Computed values

According to r2SCAN, LaZnGe2 in P21/m has a frequency of the highest optical mode at q = 0 neglecting LO–TO splitting of 241 cm-1, a min. optical phonon freq. of 34 cm-1 and a frequency ω for in-phase motion of lanthanum and its periodic copies of 87.8 cm-1.